Simulation summary

compound; system; method; remark; result
gaseous F2; name: fluorine; ωB97M-V//ωB97X-D3(BJ); -; "F 2p share of the orbital emptied by vertical ionization 100 %; root-mean-square radius of the orbital emptied by vertical ionization 1.0 Å"
gaseous VF5; name: vanadium pentafluoride; ωB97M-V//ωB97X-D3(BJ); -; "F 2p share of the orbital emptied by vertical ionization 99 %; root-mean-square radius of the orbital emptied by vertical ionization 1.4 Å"
gaseous TiF4; name: titanium tetrafluoride; ωB97M-V//ωB97X-D3(BJ); -; "F 2p share of the orbital emptied by vertical ionization 100 %; root-mean-square radius of the orbital emptied by vertical ionization 1.8 Å"
gaseous RhF6; name: rhodium hexafluoride; ωB97M-V//ωB97X-D3(BJ); spin-contaminated; "F 2p share of the orbital emptied by vertical ionization 75 %; Rh 4d share of the orbital emptied by vertical ionization 24 %; root-mean-square radius of the orbital emptied by vertical ionization 1.4 Å"
gaseous SF6; name: sulfur hexafluoride; ωB97M-V//ωB97X-D3(BJ); -; "F 2p share of the orbital emptied by vertical ionization 100 %; root-mean-square radius of the orbital emptied by vertical ionization 1.7 Å"
gaseous CF3CF2CHF2; name: 1,1,1,2,2,3,3-heptafluoropropane; ωB97M-V//ωB97X-D3(BJ); -; "F 2p share of the orbital emptied by vertical ionization 60 %; C 2p share of the orbital emptied by vertical ionization 28 %; H 1s share of the orbital emptied by vertical ionization 5 %; share of the orbital emptied by vertical ionization that lies outside the free atoms' occupied shells 4 %; root-mean-square radius of the orbital emptied by vertical ionization 1.8 Å"
gaseous ClF4; name: chlorine tetrafluoride; ωB97M-V//ωB97X-D3(BJ); -; "F 2p share of the orbital emptied by vertical ionization 62 %; Cl 3p share of the orbital emptied by vertical ionization 23 %; Cl 3s share of the orbital emptied by vertical ionization 11 %; root-mean-square radius of the orbital emptied by vertical ionization 1.6 Å"
gaseous ClF5; name: chlorine pentafluoride; ωB97M-V//ωB97X-D3(BJ); -; "F 2p share of the orbital emptied by vertical ionization 69 %; Cl 3p share of the orbital emptied by vertical ionization 15 %; Cl 3s share of the orbital emptied by vertical ionization 12 %; root-mean-square radius of the orbital emptied by vertical ionization 1.6 Å"